Calculated properties

TaMn3Cr2 (Cmmm) by PBEsol => E$_{form}$ 0.01 eV atom⁻¹
Hf6 In1 N1 (#148) by optB88-vdW (remark: doubtful: it includes the strain energy of another functional's geometry) => E$_{form}$ -0.55 eV atom⁻¹
Cs2SnCl2I2 (I4/mmm) by HSE06 => E$_{form}$ -1.49 eV atom⁻¹
Ag2 Al1 Sc2 (#65) by PBEsol => E$_{form}$ -0.33 eV atom⁻¹
Ag2 Cu3 Pt3 (#166) by r²SCAN => E$_{form}$ -0.04 eV atom⁻¹
ordered BaScAuTe$_{2.5}$Se$_{0.5}$ (#6) by PBEsol => E$_{form}$ -1.17 eV atom⁻¹
ordered Ga$_{0.4}$Al$_{0.6}$As$_{0.6}$Sb$_{0.4}$ (#119) by r²SCAN => E$_{form}$ -0.38 eV atom⁻¹
Zr2SSe3 (Pmn21) by PET-MAD-S 1.6+D3(BJ) (machine-learned potential) => E$_{form}$ -1.65 eV atom⁻¹
Al1 La1 Pb2 (#164) by SevenNet-0 (machine-learned potential) => E$_{form}$ -0.27 eV atom⁻¹
ordered Sn$_{0.5}$Ge$_{0.5}$Se$_{2}$ (#1) by PBEsol => E$_{form}$ -0.24 eV atom⁻¹
In1 O3 Sn1 (#162) by PBEsol => E$_{form}$ -1.48 eV atom⁻¹
Ag2Pd4Al (P1) by r2SCAN-L (remark: doubtful: it includes the strain energy of another functional's geometry) => E$_{form}$ -0.29 eV atom⁻¹
Be1 Te2 Zn1 (#33) by MACE-MPA-0+D3(BJ) (machine-learned potential) => E$_{form}$ -0.34 eV atom⁻¹
Br6 Li2 Ru1 (#162), ultrathin sheet, 1L nanosheet by MACE-MPA-0 (machine-learned potential) (remark: doubtful: it includes the strain energy of another functional's geometry) => E$_{form}$ -0.99 eV atom⁻¹
Ni1 Ta1 V2 (#40) by BLYP (remark: doubtful: it includes the strain energy of another functional's geometry) => E$_{form}$ -0.07 eV atom⁻¹
TiHf2NbO8 (Cmmm) by MS-PBEl (remark: doubtful: it includes the strain energy of another functional's geometry) => E$_{form}$ -3.10 eV atom⁻¹
Ag7 Ba3 Pd2 (#166) by PBEsol => E$_{form}$ -0.23 eV atom⁻¹
Ge1 Ni1 Si1 Zr2 (#12) by r2SCAN+rVV10 => E$_{form}$ -0.94 eV atom⁻¹
Bi4 Cd1 Ga4 S1 (#160) by HSE06 (remark: doubtful: it includes the strain energy of another functional's geometry) => E$_{form}$ -0.17 eV atom⁻¹
Bi3 Sb1 Se8 (#1) by rev-vdW-DF2 => E$_{form}$ -0.25 eV atom⁻¹
HfCo2B2 (I4/mmm) by HSE06 (remark: doubtful: it includes the strain energy of another functional's geometry) => E$_{form}$ -0.48 eV atom⁻¹
Be2SnSiSb3As (P1) by LDA (remark: doubtful: it includes the strain energy of another functional's geometry) => E$_{form}$ 0.02 eV atom⁻¹
Cl1 Cs1 O3 (#160) by AM05 => E$_{form}$ -0.77 eV atom⁻¹ [measured: formation enthalpy -98.4 kcal/mol (298 K)]
Au4 Co3 Cu1 In4 (#10) by PET-OMat-S (machine-learned potential) => E$_{form}$ -0.01 eV atom⁻¹